Simulation summary

We ran rev-vdW-DF2 on Ag₂CdGeSeSTe₂ [Cm] and found that its E_form is -0.24 eV per atom.